First-principles data

HSE06 ΔSCF on r2SCAN geometries run on InGaZnO4 (amorphous, low density, 5.53 g/cm³), metal with a share of the trapped electrons at interstitial H (charge -1; with two electrons trapped on metals) (remark: not checked against measurements; a learned potential made the glass; without the cell's charged background, about 0.2 eV higher per unit of positive charge; some sites may ionize in a larger cell; some sites aren't minima in HSE06; most sites include a lasting rearrangement of the glass; most sites are probably less stable than at charge +1) finished: average In 3d binding energy shift for 38 sites occupied by In, with respect to the In average in the defect-free film = -0.38 eV, lowest In 3d binding energy shift among 38 In sites with respect to the In average in the defect-free film = -1.16 eV, ΔBE(In 3d) relative to the In mean in the defect-free film (max of 38 In sites) = 0.36 eV, ΔEB(In 3d) relative to the In average in the defect-free film (mean of the 10 sites coordinated to 3 O) = -0.39 eV, ΔEB(In 3d) relative to the In average in the defect-free film (mean of the 22 sites coordinated to 4 O) = -0.40 eV, ΔEB(In 3d) relative to the In average in the defect-free film (mean of the 5 sites coordinated to 5 O) = -0.36 eV
LAK ΔSCF on r2SCAN geometries run on amorphous multicomponent oxide with In, Ga and Zn cations in a mole ratio of 5:1:3, In atom (with a share of the trapped electrons; neighbours O at 2.06, 2.13 and 2.20 Å; nearest metal Zn at 2.56 Å; 2.83 Å from the defect) at interstitial H (charge -1; as a hydroxyl; nearest metals Zn at 2.7 Å, In at 2.8 Å, In at 2.8 Å, In at 2.8 Å and Zn at 2.9 Å) (remark: not checked against measurements; a learned potential made the glass; it may ionize in a larger cell; metals trap two of the electrons, and in HSE06 such forms are almost never as stable as charge +1; includes a lasting rearrangement of the glass; without the cell's charged background, about 0.2 eV higher per unit of positive charge) finished: core-electron binding energy shift ΔCEBE of In 3d from the In mean in the defect-free film = -0.42 eV
HSE06 ΔSCF on r2SCAN geometries run on amorphous In-Ga-Zn oxide (In:Ga:Zn = 4:2:3), In atom (neighbours O at 2.15, 2.16, 2.17, 2.30 and 2.31 Å; H at 1.85 Å; nearest metal Ga at 3.12 Å; 1.85 Å from the defect) at an O vacancy holding two H (charge 0; as two H on metals; the missing O was bonded to 4 In; nearest metals In at 2.1 Å, In at 2.2 Å, In at 2.6 Å, In at 2.6 Å and In at 3.3 Å) (remark: not checked against measurements; a learned potential made the glass) finished: core-electron binding energy shift ΔCEBE of In 3d from the In mean in the defect-free film = 0.06 eV
r2SCAN ΔSCF run on amorphous multicomponent oxide with In, Ga and Zn cations in a mole ratio of 3:1:2, In atom (with a share of the trapped electrons; neighbours O at 2.05, 2.10 and 2.15 Å; nearest metal In at 2.81 Å; 3.07 Å from the defect) at interstitial H (charge -1; as a hydroxyl; nearest metals In at 2.6 Å, In at 2.6 Å, Ga at 2.7 Å, Zn at 2.8 Å and In at 3.1 Å) (remark: not checked against measurements; a learned potential made the glass; it may ionize in a larger cell; metals trap two of the electrons, and in HSE06 such forms are almost never as stable as charge +1; without the cell's charged background, about 0.2 eV higher per unit of positive charge) finished: core-electron binding energy shift ΔCEBE of In 3d from the In mean in the defect-free film = -0.55 eV
HSE06 ΔSCF on r2SCAN geometries run on amorphous In-Ga-Zn oxide (In:Ga:Zn = 1:1:2), In atom (with a share of the trapped electrons; neighbours O at 2.14, 2.14, 2.39 and 2.46 Å; nearest metal Zn at 2.60 Å; 1.85 Å from the defect) at an O vacancy holding one H (charge -1; as H on metal; the missing O was bonded to 2 In and 2 Zn; nearest metals Zn at 1.6 Å, In at 1.9 Å, Zn at 2.3 Å, In at 2.8 Å and Zn at 3.5 Å) (remark: not checked against measurements; a learned potential made the glass; metals trap two of the electrons, and in HSE06 such forms are almost never as stable as charge +1; without the cell's charged background, about 0.2 eV higher per unit of positive charge) finished: core-electron binding energy shift ΔCEBE of In 3d from the In mean in the defect-free film = -0.42 eV
r2SCAN ΔSCF run on amorphous multicomponent oxide with In, Ga and Zn cations in a mole ratio of 2:2:1, In atom (neighbours O at 2.07, 2.11, 2.11, 2.22 and 2.22 Å; nearest metal Ga at 3.27 Å; 2.59 Å from the defect) at interstitial H (charge +1; as a hydroxyl; nearest metals In at 2.6 Å, In at 2.8 Å, In at 2.9 Å, In at 3.0 Å and Ga at 3.1 Å) (remark: not checked against measurements; a learned potential made the glass; without the cell's charged background, about 0.2 eV higher per unit of positive charge) finished: core-electron binding energy shift ΔCEBE of In 3d from the In mean in the defect-free film = 0.43 eV
HSE06 ΔSCF on r2SCAN geometries run on amorphous In-Ga-Zn oxide (In:Ga:Zn = 3:1:1), In atom (neighbours O at 2.03, 2.15, 2.16, 2.16, 2.38 and 2.55 Å; nearest metal Zn at 3.00 Å; 2.77 Å from the defect) at interstitial H (charge +1; as a hydroxyl; nearest metals In at 2.6 Å, In at 2.6 Å, In at 2.8 Å, In at 2.9 Å and In at 3.1 Å) (remark: not checked against measurements; a learned potential made the glass; without the cell's charged background, about 0.2 eV higher per unit of positive charge) finished: core-electron binding energy shift ΔCEBE of In 3d from the In mean in the defect-free film = 0.07 eV
r2SCAN ΔSCF run on amorphous In-Ga-Zn oxide (In:Ga:Zn = 10:1:1), In atom (neighbours O at 2.13, 2.16, 2.19, 2.22 and 2.24 Å; H at 1.94 Å; nearest metal In at 3.18 Å; 1.94 Å from the defect) at an O vacancy holding two H (charge 0; as two H on metals; the missing O was bonded to 3 In and 1 Zn; nearest metals In at 2.1 Å, In at 2.2 Å, Zn at 2.3 Å, In at 3.1 Å and In at 3.2 Å) (remark: not checked against measurements; a learned potential made the glass) finished: core-electron binding energy shift ΔCEBE of In 3d from the In mean in the defect-free film = -0.23 eV
r2SCAN ΔSCF on HSE06 geometries run on amorphous InGaZnO4 with an amorphous Al2O3 overlayer, In atom (bonded to 4 O at 2.05 to 2.18 Å and 1 N at 2.19 Å; bonded to the added N; 1.0 Å into the amorphous InGaZnO4 from the interface) at an O vacancy with added N (charge +2; spin moment 1 μB; 2.6 Å into the amorphous InGaZnO4 from the interface) in a stack (remark: atoms' shifts narrowly missed their lab check; one small model of the interface; the mean of any spin-split line; includes a wider rearrangement of the stack; atoms move off their sites) finished: EB − ⟨EB⟩ for In 3d (average taken inside the amorphous InGaZnO4 without the defect) = 0.53 eV
HSE06 ΔSCF on r2SCAN geometries run on amorphous multicomponent oxide with In, Ga and Zn cations in a mole ratio of 1:2:1, In atom (neighbours O at 2.04, 2.13, 2.25 and 2.40 Å; H at 1.78 Å; nearest metal Ga at 3.05 Å; 1.78 Å from the defect) at interstitial H (charge -1; as H on metal; nearest metals In at 1.8 Å, In at 2.6 Å, In at 3.2 Å, In at 3.4 Å and Ga at 3.4 Å) (remark: not checked against measurements; a learned potential made the glass; usually not the lowest form at this charge; without the cell's charged background, about 0.2 eV higher per unit of positive charge) finished: core-electron binding energy shift ΔCEBE of In 3d from the In mean in the defect-free film = 0.19 eV
HSE06 ΔSCF on r2SCAN geometries run on amorphous indium gallium oxide with an atomic In:Ga ratio of 1:1, In atom (with a share of the trapped electrons; neighbours O at 2.10, 2.10 and 2.20 Å; nearest metal Ga at 2.60 Å; 2.92 Å from the defect) at interstitial H (charge -1; as a hydroxyl; nearest metals Ga at 2.5 Å, In at 2.6 Å, In at 2.8 Å, In at 2.9 Å and In at 3.0 Å) (remark: not checked against measurements; a learned potential made the glass; metals trap two of the electrons, and in HSE06 such forms are almost never as stable as charge +1; includes a lasting rearrangement of the glass; without the cell's charged background, about 0.2 eV higher per unit of positive charge) finished: core-electron binding energy shift ΔCEBE of In 3d from the In mean in the defect-free film = -0.61 eV
HSE06 ΔSCF on r2SCAN geometries run on amorphous indium gallium oxide with an atomic In:Ga ratio of 3:1, In atom (neighbours O at 2.15, 2.16, 2.18, 2.22, 2.22 and 2.27 Å; nearest metal In at 3.25 Å; 2.56 Å from the defect) at interstitial H (charge +1; as a hydroxyl; nearest metals In at 2.5 Å, In at 2.6 Å, In at 2.8 Å, In at 2.9 Å and In at 2.9 Å) (remark: not checked against measurements; a learned potential made the glass; without the cell's charged background, about 0.2 eV higher per unit of positive charge) finished: core-electron binding energy shift ΔCEBE of In 3d from the In mean in the defect-free film = 0.25 eV
r2SCAN ΔSCF run on β-Ga2O3, Ga_i-In_Ga associate, charge +1, on the Ga site with 6 O at 1.94 to 2.07 Å, atom: In with 6 O at 2.09 to 2.22 Å, part of the defect (remark: such values missed their lab check, which had only other elements) finished: ΔEB(In 3d) relative to In_Ga (q = 0) = 0.38 eV, initial-state component of the In 3d XPS chemical shift, referenced to indium substituting for gallium in the 0 charge state = 0.44 eV, final-state screening term in ΔEB(In 3d) relative to In_Ga(q = 0) = -0.06 eV
LAK ΔSCF on r2SCAN geometries run on amorphous multicomponent oxide with In, Ga and Zn cations in a mole ratio of 1:3:6, In atom (neighbours O at 2.03, 2.08, 2.19, 2.46, 2.48 and 2.50 Å; nearest metal Ga at 3.16 Å), quenched sample no. 4, free of defects (remark: not checked against measurements; a learned potential made the glass) finished: core-electron binding energy shift ΔCEBE of In 3d from the In mean in the defect-free film = 0.43 eV
r2SCAN ΔSCF run on amorphous In-Zn oxide (In:Zn = 1:1), In atom (with a share of the trapped electrons; neighbours O at 2.10, 2.20, 2.27 and 2.43 Å; nearest metal Zn at 2.65 Å; 2.84 Å from the defect) at interstitial H (charge -1; as a hydroxyl; nearest metals Zn at 2.3 Å, In at 2.5 Å, In at 2.6 Å, In at 2.8 Å and In at 2.8 Å) (remark: not checked against measurements; a learned potential made the glass; metals trap two of the electrons, and in HSE06 such forms are almost never as stable as charge +1; includes a lasting rearrangement of the glass; without the cell's charged background, about 0.2 eV higher per unit of positive charge) finished: core-electron binding energy shift ΔCEBE of In 3d from the In mean in the defect-free film = -0.26 eV
HSE06 ΔSCF on r2SCAN geometries run on amorphous In-Ga-Zn oxide (In:Ga:Zn = 2:1:1), In atom (neighbours O at 2.03, 2.04, 2.14, 2.24 and 2.34 Å; nearest metal Ga at 3.03 Å), defect-free, quenched sample 6 (remark: not checked against measurements; a learned potential made the glass) finished: core-electron binding energy shift ΔCEBE of In 3d from the In mean in the defect-free film = 0.01 eV